Simulation summary

| crystal | case | method | remark | common logarithm of the elementary-step rate constant in s⁻¹ at 150 °C, referenced to the adsorbed state | common logarithm of the elementary-step rate constant in s⁻¹ at 250 °C, referenced to the adsorbed state | common logarithm of the elementary-step rate constant in s⁻¹ at 350 °C, referenced to the adsorbed state |
|---|---|---|---|---|---|---|
| amorphous Al₂O₃ surface with an F coverage of 7.2 nm⁻² | ligand transfer F* + Al(C2H5)3 → C2H5* + AlF(C2H5)2, which hands C2H5 to a top Al atom (originally bonded to 2 O and 2 F), in-plane supercell area: 1.11 nm2 | transition-state theory on RPBE//r2SCAN+rVV10 | r2SCAN+rVV10 missed its lab check on barriers; a higher saddle may lie on the way; one patch of a glass that a learned potential made; the surface is metastable, as it has a lower form | 5.4 | 6.8 | 7.7 |